DFT results

At the r2SCAN+SOC level, mobile holes (h⁺) in BiO4Sc in Cmmm (remark: The undoped crystal's own electrons and holes change the coefficient by 10 μV/K or more up to 10¹⁹ per cm³ at 900 K, and the second set's often at heavier doping and lower temperature too. Those values, of which some even have their sign reversed, hang on the gap, and on giving electrons and holes the same relaxation time. r2SCAN usually makes a gap too narrow. HSE06 gives these bands a gap of 1.80 eV) shows a maximum PF/τ at 300 K of 5.3 ×10¹⁰ W/(m K² s), a maximum PF/τ at 600 K of 14 ×10¹⁰ W/(m K² s) and a maximum PF/τ at 900 K of 27 ×10¹⁰ W/(m K² s).
At the HSE level, mobile holes (h⁺) in Bi2Li3Sm in P-3m1 shows a maximum PF/τ at 300 K of 4.0 ×10¹⁰ W/(m K² s), a maximum PF/τ at 600 K of 15 ×10¹⁰ W/(m K² s) and a maximum PF/τ at 900 K of 30 ×10¹⁰ W/(m K² s).
At the HSE06+SOC level, mobile holes (h⁺) in NiAs-type MgTe in P63/mmc shows a maximum PF/τ at 300 K of 5.7 ×10¹⁰ W/(m K² s), a maximum PF/τ at 600 K of 18 ×10¹⁰ W/(m K² s) and a maximum PF/τ at 900 K of 35 ×10¹⁰ W/(m K² s).
According to HSE06+SOC, holes in YGaO3 in P63/mmc has a maximum PF/τ at 300 K of 10 ×10¹⁰ W/(m K² s), a maximum PF/τ at 600 K of 38 ×10¹⁰ W/(m K² s) and a maximum PF/τ at 900 K of 55 ×10¹⁰ W/(m K² s).